Calculated properties

r²SCAN+U run on CoTi2O2(PO4)2 in P21/c, at 300 K finished: force from third-order IFCs as % of that from second-order IFCs at classical thermal displacements = 14, percentage contribution of four-phonon processes to the scattering of heat-carrying phonons = 9, Wigner coherence term as a percentage of total κ_L = 13